Formula & Symmetry & Case & Method & Remark & Surface energy [J/m²] \\
\hline
Ag3CuIn & Pnma & (100) surface, 10.5 Å thick layer & HSE & doubtful: it includes the strain energy of another functional's geometry & 1.0 \\
Ti4Mo3 & R-3m & (10-11) surface, 11.3 Å film & HSE & doubtful: it includes the strain energy of another functional's geometry & 2.4 \\